Computed values

wurtzite AlN in P63mc, B on Al's site next to a vacancy of Al, charge -1, spin 1, about C1 symmetry, nucleus: Al with 4 N at 1.87 to 1.95 Å, 1.95 Å from the atom with the most spin / hybrid DFT (HSE06) (remark: the isotropic part lacks core polarization) / ²⁷Al isotropic hyperfine coupling constant: -12.6 MHz / b(²⁷Al) = (A∥ − A_iso)/2: 0.40 MHz